DFT results

formula & system & functional & Si-Sb distance (bond to the leaving group) [Å] & magnitude of the imaginary frequency [cm-1] & Si-O distance (forming bond) [Å] & angle between the forming bond and the bond to the leaving group [degrees] \\
\hline
first transition state in the aqueous cleavage of the Si-Sb bond of SiH2(OH)-SbH2 (a cluster model of antimony-doped silicon) by water (helped by H3PO4) & 3 further explicit waters, etchant at 1 mol/L, direct path with no adduct; at this point: Si-O forms, Si-Sb breaks and H transfer & B3LYP-D4/C-PCM & 3.118 & 50 & 1.740 & 178 \\
the transition state in the aqueous oxidation of the Si-Sb bond of SiH2(OH)-SbH2 (a cluster model of antimony-doped silicon) by H2SO5 & 3 further explicit waters, etchant at 1 mol/L, its parts already together, one-step oxidation; at this point: Si-O forms, Sb-O forms, Si-Sb breaks, O-O breaks and 2 H transfers & B3LYP-D4/C-PCM & 2.612 & 472 & 2.079 & 85 \\